First-principles data

Task: estimate the r2SCAN result for a neutral Ni antisite on the Ti site in orthorhombic TiNiCu4Al2 (Pmmm, #47) (32-atom simulation cell, with respect to the elemental phases).
Answer: formation energy 0.19 eV

Q: What does LDA give for a neutral vacant Ag site in orthorhombic AgCu9 (Cmmm, #65) (supercell of 50 atoms, under copper-rich conditions) (remark: doubtful: it includes the strain energy of another functional's geometry)?
A: The formation energy is 1.81 eV.

Task: estimate the r2SCAN+D3(BJ)-ATM result for a neutral vacant As site in rhombohedral InAl4P4As (R3m, #160) (40-atom simulation cell, with respect to the elemental phases).
Answer: formation energy 4.47 eV

Task: estimate the r2SCAN result for a neutral Sn-on-Au antisite in Na2AuSn3 (P63/mmc) (24-atom cell, from the pure elements).
Answer: formation energy 1.41 eV

Task: estimate the LDA result for a neutral vacant Cr site in cubic VCrMnSi (F-43m, #216) (32-atom simulation cell, with respect to the elemental phases) (remark: doubtful: it includes the strain energy of another functional's geometry).
Answer: formation energy 1.26 eV

Task: estimate the PET-OMat-S (machine-learned potential) result for a neutral vacant Li site in cubic LiCu3MnSe4 (P-43m, #215) (36-atom simulation cell, with respect to the elemental phases).
Answer: formation energy 1.56 eV

Q: What does HSE06 give for a neutral Ta vacancy in TaNi3 (P63/mmc) (24-atom cell, Ni-rich) (remark: doubtful: it includes the strain energy of another functional's geometry)?
A: The formation energy is 1.68 eV.

Task: estimate the r2SCAN result for a neutral Sr vacancy in Ba5Sr4 (I4/mmm) (27-atom cell, Ba-rich).
Answer: formation energy 0.97 eV

Task: estimate the PBEsol result for a neutral vacant Pt site (site 1 of 2) in hexagonal NpPt3 (P6_3/mmc, #194) (supercell of 32 atoms, under neptunium-rich conditions).
Answer: formation energy 0.75 eV

Task: estimate the LDA result for a neutral H interstitial in Hf6PtAl2 (P-62m) (27-atom cell, from the pure elements) (remark: doubtful: it includes the strain energy of another functional's geometry).
Answer: formation energy -1.07 eV

Task: estimate the HSE06 result for a neutral S vacancy (site 1 of 4) in kingstonite (Rh3S4) (C2/m) (42-atom cell, S-rich) (remark: doubtful: it includes the strain energy of another functional's geometry).
Answer: formation energy 2.88 eV

Q: What does PET-OMat-S (machine-learned potential) give for a neutral vacant Mg site in hexagonal MgZnSSe (P6_3mc, #186) (32-atom simulation cell, with respect to the elemental phases)?
A: The formation energy is 5.15 eV.